Formula, Case, Method, Remark, Result
gas-phase dissociative electron attachment e⁻ + SbCl2(NEtMe) → SbCl(NEtMe) + Cl⁻, -, r2SCAN-D4//ωB97X-D3(BJ), not checked against measurements, thermochemical onset at 0 K -0.06 eV
cubic yttria, "Ti(Y), Y site with 6 O ligands, mean bond length 2.28 Å, net spin moment 1 μB when the charge is +2 and 0 μB when it is +1, metastable geometry at charge +1", DD-r2SCAN, such values missed their lab check, "energy of the effective phonon mode at charge +2, 1D configuration coordinate for the +2/+1 transition 30 meV; relaxation energy in charge state +1, from the equilibrium geometry of charge state +2 1.50 eV; S (q = +1, from the q = +2 geometry) 43; energy of the effective phonon mode at charge +1, 1D configuration coordinate for the +2/+1 transition 31 meV; luminescence band width at 0 K for capture of an electron by the defect with charge +2 0.52 eV"
Ce_Sr-doped cubic SrTiO3 (Pm-3m) at 6.25% Sr-site occupancy (1.0×10^21 cm^-3), "neutral dopants on a regular lattice, r2SCAN cell of the dopant-free crystal", r2SCAN, not checked against measurements; forms that distort the whole host were lower, average linear lattice expansion if the cell were free to relax 0.011 %; doping-induced linear strain coefficient β (ε = βN) 0.10 Å3; calculated Eg(strained) − Eg(unstrained) for the dopant-induced lattice strain alone -0.001 eV
interstitial O near the interface of amorphous HfO2 on amorphous Al2O3, "3.1 Å into the amorphous HfO2 from interface 1, bonded to 2 Hf + 1 O at charge +2, bonded to 3 Hf at charge -2", HISS, one site in one model; a metastable level in HSE06; not converged with the cell's size; the same calculation in HSE06 missed its lab check, +2/+1 CTL referenced to the VBM of amorphous HfO2 1.40 eV